Compound & Space group & System & Theory & Result \\
\hline
Ba2CaF6 & Immm & - & r²SCAN & electron band mass 0.53 m₀ \\
(100) Ta6Nb5 surface & C2/m & d_slab = 5.9 Å & PBEsol & density of electronic states g(E) within roughly 0.2 eV on either side of the Fermi level 1.320 states/eV per atom \\